Relaxed structures from a DFT study of an ordered monolayer of the thiol C10H5F17S (R-SH → RS* + H*, R = 1H,1H,2H,2H-perfluorodecyl, H* on a surface anion) on bare α-Al2O3(1-102)

They can include metastable forms, forms that only their symmetry keeps from distorting, and reference structures, such as a clean host or a free molecule. Many lattices were held, and may come from another functional. Learned potentials proposed many of the starting structures, and made any amorphous part.

A slab (24 Al, 10 C, 17 F, 5 H, 36 O and 1 S atoms), relaxed in rev-vdW-DF2 with the first 20 atoms held:
93
Lattice="8.3691 -4.5089 0 2.4292 4.5089 0 0 0 42" pbc="T T F"
O 6.126 -2.041 1
O 1.942 0.214 1
O 6.597 0.615 1
O 2.412 2.869 1
Al 5.25 -0.554 1.405
Al 8.32 0.701 1.405
Al 1.066 1.7 1.405
Al 4.136 2.955 1.405
O 7.798 -3.603 1.92
O 3.613 -1.349 1.92
O 8.557 -1.103 1.92
O 4.373 1.151 1.92
Al 7.069 -1.94 2.686
Al 10.348 -0.797 2.686
Al 2.884 0.315 2.686
Al 6.163 1.457 2.686
O 5.96 -0.501 3.135
O 7.975 1.322 3.135
O 1.775 1.754 3.135
O 3.791 3.577 3.135
O 7.659 -2.362 4.426
O 9.677 -0.533 4.425
O 3.473 -0.106 4.435
O 5.482 1.718 4.434
Al 9.471 -2.456 4.813
Al 5.287 -0.205 4.823
Al 8.589 0.924 4.821
Al 4.414 3.18 4.82
O 5.409 -1.918 5.529
O 7.092 0.09 5.529
O 1.237 0.347 5.545
O 2.915 2.351 5.539
Al 7.208 -1.616 6.243
Al 2.172 4.023 6.235
Al 3.044 0.643 6.258
Al 6.348 1.754 6.261
O 7.036 -3.547 6.629
O 9.034 -1.705 6.591
O 2.838 -1.282 6.639
O 4.85 0.533 6.645
O 6.579 -1.357 7.925
O 6.94 1.357 7.944
O 2.351 0.959 7.953
O 2.781 3.574 7.96
Al 9.573 -2.099 8.291
Al 6.336 -3.224 8.379
Al 2.177 -1.055 8.373
Al 5.514 0.054 8.382
O 8.185 -2.947 9.148
O 3.949 -0.732 9.147
O 8.965 -0.467 9.136
O 4.688 1.786 9.185
Al 2.432 4.324 9.644
Al 3.127 0.92 9.669
Al 6.587 1.964 9.766
Al 7.328 -1.316 9.993
O 5.905 -2.489 10.059
O 1.723 -0.163 10.104
O 6.343 0.183 10.077
O 2.26 2.476 10.234
H 1.579 2.451 10.987
F 6.264 2.402 11.847
H 8.271 0.85 11.947
S 8.236 -1.584 12.119
H 5.854 -0.189 12.321
F 3.81 1.166 12.514
C 7.964 0.137 12.725
F 4.247 3.302 12.948
C 6.476 0.313 13.077
C 6.033 1.746 13.122
C 4.507 2.03 13.342
H 8.6 0.297 13.607
F 4.323 -2.007 14.005
H 6.245 -0.136 14.057
F 1.772 1.177 14.211
F 2.167 3.361 14.432
C 3.968 1.857 14.81
C 2.422 2.122 14.943
F 4.238 0.585 15.233
F 4.634 2.737 15.613
F 8.03 -3.183 15.779
F 8.368 -0.988 15.861
C 1.844 2.086 16.404
C 8.655 -2.182 16.464
F 2.113 0.866 16.954
F 2.458 3.052 17.146
F 5.821 -2.837 17.267
F 6.186 -0.675 17.419
C 8.044 -2.136 17.905
C 6.496 -1.882 17.944
F 8.279 -3.323 18.532
F 8.63 -1.132 18.619
F 6.098 -1.905 19.235

A slab (24 Al, 10 C, 17 F, 5 H, 36 O and 1 S atoms), relaxed in rev-vdW-DF2 with the first 20 atoms held:
93
Lattice="-1.7554 6.7633 0 -6.6137 -2.2544 0 0 0 42" pbc="T T F"
O -4.201 0.615 1
O -2.243 2.468 1
O -6.427 4.723 1
O -1.772 5.124 1
Al -5.548 -0.554 1.405
Al -2.478 0.701 1.405
Al -6.663 2.955 1.405
Al -3.119 3.955 1.405
O -0.571 0.906 1.92
O -6.425 1.151 1.92
O -4.756 3.16 1.92
O -3.996 5.66 1.92
Al -4.635 1.457 2.686
Al -1.3 2.569 2.686
Al -5.485 4.824 2.686
Al -2.206 5.966 2.686
O -4.839 -0.501 3.135
O -2.823 1.323 3.135
O -7.008 3.577 3.135
O -2.41 4.008 3.135
O -5.311 1.718 4.428
O -0.708 2.149 4.429
O -4.894 4.405 4.43
O -2.88 6.229 4.433
Al -5.51 -0.2 4.82
Al -2.204 0.925 4.821
Al -6.391 3.179 4.816
Al -3.079 4.31 4.821
O -3.703 0.089 5.533
O -2.952 2.599 5.529
O -1.273 4.606 5.542
O -7.136 4.855 5.537
Al -4.439 1.756 6.248
Al -1.143 2.889 6.24
Al -5.339 5.153 6.246
Al -2.017 6.285 6.262
O -5.95 0.548 6.632
O -1.352 0.976 6.633
O -5.52 3.223 6.609
O -3.521 5.054 6.633
O -3.87 1.366 7.936
O -1.823 3.185 7.925
O -4.277 -1.354 7.956
O -7.999 3.629 7.956
Al -6.176 3.441 8.316
Al -5.324 0.186 8.394
Al -2.094 1.278 8.367
Al -2.926 4.61 8.355
O -1.897 -0.448 9.094
O -6.822 -0.699 9.151
O -6.106 1.799 9.181
O -4.442 3.826 9.156
Al -5.234 5.526 9.628
Al -1.098 3.229 9.685
Al -1.851 6.54 9.701
O -4.404 0.18 10.098
Al -4.229 2.017 10.059
O -2.436 2.072 10.098
O -1.993 4.734 10.074
O -6.667 4.337 10.196
H -6.35 3.722 10.952
H -3.701 4.954 11.231
F -0.763 0.205 11.677
S -5.128 2.575 12.144
C -3.952 5.125 12.296
H -4.914 5.653 12.43
C -2.819 6.034 12.745
H -2.937 3.302 12.846
C -3.943 3.732 12.937
F -1.664 5.357 12.98
F -5.885 -0.957 13.524
F -2.293 1.102 13.616
C -1.349 0.18 13.972
H -4.206 3.781 14.003
C -6.697 -1.344 14.552
F -7.36 0.946 14.566
F -1.874 -0.616 14.955
F -7.775 4.529 15.338
C -7.033 -0.076 15.408
F -4.664 0.16 15.659
F -5.531 2.642 15.684
F -1.496 1.902 16.203
C -5.837 0.37 16.326
C -5.887 1.873 16.755
F -3.647 4.021 17.036
F -7.164 2.189 17.118
F -5.856 -0.397 17.455
F -3.786 1.463 17.857
C -4.929 2.205 17.957
C -4.501 3.707 18.035
F -5.587 4.509 17.958
F -5.56 1.886 19.12
F -3.878 3.926 19.214

A slab (24 Al, 10 C, 17 F, 5 H, 36 O and 1 S atoms), relaxed in rev-vdW-DF2 with the first 20 atoms held:
93
Lattice="-1.7554 6.7633 0 -6.6137 -2.2544 0 0 0 42" pbc="T T F"
O -4.201 0.615 1
O -2.243 2.468 1
O -6.427 4.723 1
O -1.772 5.124 1
Al -5.548 -0.554 1.405
Al -2.478 0.701 1.405
Al -6.663 2.955 1.405
Al -3.119 3.955 1.405
O -0.571 0.906 1.92
O -6.425 1.151 1.92
O -4.756 3.16 1.92
O -3.996 5.66 1.92
Al -4.635 1.457 2.686
Al -1.3 2.569 2.686
Al -5.485 4.824 2.686
Al -2.206 5.966 2.686
O -4.839 -0.501 3.135
O -2.823 1.323 3.135
O -7.008 3.577 3.135
O -2.41 4.008 3.135
O -5.312 1.717 4.427
O -0.709 2.148 4.43
O -4.892 4.405 4.43
O -2.881 6.229 4.435
Al -5.512 -0.202 4.819
Al -2.203 0.928 4.821
Al -6.391 3.178 4.815
Al -3.078 4.307 4.821
O -3.702 0.089 5.53
O -2.951 2.599 5.532
O -1.274 4.604 5.54
O -7.137 4.854 5.536
Al -4.439 1.752 6.242
Al -5.337 5.155 6.244
Al -1.144 2.891 6.251
Al -2.021 6.283 6.254
O -5.951 0.547 6.633
O -1.352 0.976 6.639
O -5.518 3.221 6.601
O -3.519 5.053 6.639
O -3.876 1.368 7.929
O -1.811 3.187 7.943
O -7.985 3.62 7.939
O -4.278 -1.354 7.954
Al -6.16 3.432 8.304
Al -5.326 0.185 8.395
Al -2.101 1.296 8.375
Al -2.926 4.588 8.363
O -1.889 -0.44 9.11
O -4.45 3.832 9.142
O -6.824 -0.702 9.163
O -6.108 1.802 9.194
Al -5.228 5.528 9.629
Al -1.828 6.528 9.625
Al -1.089 3.223 9.766
Al -4.257 2.019 10.047
O -4.398 0.182 10.091
O -2.459 2.069 10.081
O -1.995 4.756 10.087
O -6.684 4.362 10.201
H -6.33 3.818 10.985
H -2.915 4.02 11.853
F -7.055 0.517 11.999
S -4.992 2.759 12.112
H -2.567 1.457 12.42
C -3.392 3.458 12.667
C -2.517 2.29 13.137
F -4.662 -0.48 13.278
C -1.065 2.67 13.28
F -0.346 0.413 13.398
H -3.585 4.146 13.497
F -7.53 1.635 13.875
C -6.882 -0.656 14.093
H -2.879 1.925 14.109
C -5.376 -0.398 14.437
F -2.536 -0.854 14.806
F -6.567 4.101 14.919
F -5.242 0.853 14.971
F -0.945 1.458 15.278
C -4.771 -1.42 15.476
C -3.297 -1.094 15.917
F -4.246 3.417 15.94
F -2.113 5.05 16.193
F -5.519 -1.412 16.619
F -3.324 0.036 16.679
C -4.364 4.519 16.742
C -2.93 4.866 17.27
F -2.242 2.57 17.548
F -5.156 4.205 17.808
F -2.966 6.011 18.009
C -2.272 3.767 18.171
F -7.614 1.893 18.436
F -2.938 3.638 19.338
